With rev-vdW-DF2, we obtain for Ti₂Br₃ClI₂ [Pm] a formation energy of -1.44 eV per atom.

Calculations on Nb2Au12ZnNi [I4/mmm] with optB88-vdW (remark: doubtful: it includes the strain energy of another functional's geometry) yield a formation energy of 0.10 eV per atom.

With HSE06, we obtain for BaSrRhGe [R3m] (remark: doubtful: it includes the strain energy of another functional's geometry) a formation energy of -0.57 eV per atom.

With PBEsol, we obtain for PtIn₅ [P2₁/m] a formation energy of -0.19 eV per atom.